Task: estimate the r²SCAN result for monoclinic Ba1 Ir4 Se8 (C2/m).
Answer: effective mass of electrons 1.00 m0